Calculated properties

Task: estimate the PBE0-D3(BJ)/SMD//B3LYP-D4 result for the aqueous cleavage of the Si-O bond of Si(OH)2-O in the ring Si(OH)2O(SiH2O)3 (a cluster model of SiO2) by two HF (3 additional explicit water molecules, 1 M preassociated etchant, associative pathway) (remark: this method missed its lab check).
Answer: reactant-complex free energy at 25 °C, referenced to the free reactants 22.9 kJ/mol, Gibbs free energy change at 25 °C from the separated reactants to transition state 1 (Si-F bond-forming step) 59.9 kJ/mol, free energy of intermediate 1 (adduct) at 25 °C with respect to the separated reactants 49.2 kJ/mol, ΔG of the second intermediate vs. separated reactants (adduct, 25 °C) 26.5 kJ/mol, Gibbs free energy at 25 °C of the 3rd activated complex (Si-O bond scission plus 4 hydrogen transfers) minus that of the isolated reactants 53.7 kJ/mol and relative free energy of the product complex (PC) at 25 °C, with the sum of the isolated reactants set to zero 10.6 kJ/mol